| Crystal | Symmetry | System | Functional | Average DOS within approximately ±0.2 eV of the Fermi level [states/eV per atom] | Total energy per atom referenced to zero strain [meV per atom] | ⟨σ_∥⟩ (tension positive) [GPa] |
|---|---|---|---|---|---|---|
| Co2Cu2AlGaAs2 | Pm | +2.4% biaxial strain in the (100) plane | DFT-PBE | 0.433 | 6.887 | 2.960 |